## tetragonal V2InYO8 (I-4m2, no. 119), (100) surface plane, 7.0 Å film
HISS results
calculated VBM–CBM gap: 5.03 eV

## tetragonal CdPb4S5 (I4/m, no. 87), (100) surface plane, 9.2 Å film
DFT-LDA results
remark: doubtful: it includes the strain energy of another functional's geometry
specific surface energy: 0.48 J/m²

## hexagonal ZrSc3 (P-6m2, no. 187), Nb-on-Zr substitution, 1 in 9
r²SCAN results
D(E) averaged from about 0.4 eV below to about 0.4 eV above EF: 1.513 states/eV per atom

## LiCoSO4F (P-1), neutral Li vacancy, 32-atom cell, from the pure elements
r²SCAN results
ΔEf: 4.10 eV

## FePd5Sb (P4/mmm), Os substituting for Fe, 1 in 4
DFT-LDA results
remark: doubtful
total spin moment per cell: 2.904 μ_B

## orthorhombic PtK2Sb2 (Cmcm, no. 63), (010) surface plane, 14.5 Å film
HISS results
remark: doubtful: it includes the strain energy of another functional's geometry
specific surface energy: 0.22 J/m²

## tetragonal Al2NiTi (P4/mmm, no. 123)
MACE-MPA-0 (machine-learned potential) results
volume per atom: 14.0 A^3/atom

## cubic Zn2Ni6C (Fm-3m, no. 225)
GGA-PBEsol results
volume per atom: 10.4 A^3/atom

## Sn2In3PtY3, slab model of the (10-10) surface, about 13 Å thick (on the ordered crystal's own axes), with Ge for the outermost Sn
HSE results
workfunction: 3.37 eV

## monoclinic Ga2TiF8 (C2/m, no. 12), (010) surface plane, 3.4 Å film
DFT-LDA results
E_vac − E_VBM: 7.44 eV

## monoclinic rubidium dibromoiodide (RbIBr2) (C2/m, no. 12)
PET-OMat-S (machine-learned potential) results
volume per atom: 41.3 A^3/atom

## Y3Zn (P4/mmm), Cd substituting for Zn, 1 in 8
DFT-LDA results
D(E) averaged from about 0.4 eV below to about 0.4 eV above EF: 1.323 states/eV per atom